First-principles data

1. reaction HCOOH* → HCO* + OH* on Ru(0001) precovered with 1.3 PhEt per nm², 1.59 nm² cell, PhEt: ethylbenzene: RPBE//rev-vdW-DF2 transition-state energy relative to the adsorbed reactant 0.50 eV
2. the reaction Rh(hfac)(CO)* → Rh(hfac)* + CO* on Rh(211), hfac: hexafluoroacetylacetonate: rev-vdW-DF2 (remark: this method missed its lab check) transition-state energy relative to the adsorbed reactant 0.13 eV
3. bond scission of adsorbed SiH2Cl that gives SiHCl* and H* on molybdenum (321): r²SCAN+rVV10//rev-vdW-DF2 (remark: the same calculation in rev-vdW-DF2 missed its lab check) transition-state energy relative to the adsorbed reactant 0.12 eV
4. isomerization of the cyclic adsorbate cyclo[CCHCHCHCH]* to ring-opened CHCHCHCHC* on Ir(211): r²SCAN+rVV10//rev-vdW-DF2 (remark: the same calculation in rev-vdW-DF2 missed its lab check) transition-state energy relative to the adsorbed reactant 1.06 eV
5. C2H4(ads) → CH2CH(ads) + H(ads) on C54-TiSi2(131) (Si/Ti termination, a < b < c): optB88-vdW//rev-vdW-DF2 (remark: the same calculation in rev-vdW-DF2 missed its lab check; the barrier may be too low, as DFT didn't follow the whole path) transition-state energy relative to the adsorbed reactant 0.87 eV, ETS relative to the gas-phase reactant -0.44 eV